Simulation summary

* Pd7BiAs2 (Fmmm), neutral Pd vacancy (10-fold site), 30-atom cell, from the pure elements: PET-OMat-S (machine-learned potential) (remark: doubtful) ΔE$_f$ 0.58 eV
* Al$_2$Zn$_2$Mg$_7$ (C2/m): r²SCAN minimum interatomic distance 2.711 Å